First-principles data

With r2SCAN meta-GGA, we obtain for tetragonal Ni9CuZn2 (P4/mmm) an occupation n_3d per Ni atom of 8.9, an occupied Ni 3d band center relative to the Fermi level of -1.90 eV, an occupation n_3d per Cu atom of 9.7, an occupied Cu 3d band center relative to the Fermi level of -3.18 eV, an occupation n_3d per Zn atom of 10 and an occupied Zn 3d band center relative to the Fermi level of -7.31 eV.
Calculations on triclinic C7H10CuN2O6 (P-1) with r²SCAN+rVV10 yield an occupation n_2p per C atom of 2.4, an occupied C 2p band center relative to the valence band maximum of -6.21 eV, an occupation n_2p per O atom of 4.7 and an occupied O 2p band center relative to the valence band maximum of -4.44 eV.
Calculations on triclinic CuZnI3 (P-1) with r²SCAN+rVV10 yield an occupation n_3d per Cu atom of 9.9, an occupied Cu 3d band center relative to the valence band maximum of -1.36 eV, an occupation n_3d per Zn atom of 10, an occupied Zn 3d band center relative to the valence band maximum of -7.25 eV, an occupation n_5p per I atom of 5.5 and an occupied I 5p band center relative to the valence band maximum of -2.82 eV.
Calculations on orthorhombic HgCd3As2Br2 (Pmma) with r²SCAN+rVV10 yield an occupation n_5d per Hg atom of 9.9, an occupied Hg 5d band center relative to the valence band maximum of -6.16 eV, an occupation n_4d per Cd atom of 10, an occupied Cd 4d band center relative to the valence band maximum of -8.02 eV, an occupation n_4s per As atom of 1.8 and an occupied As 4s band center relative to the valence band maximum of -10.00 eV.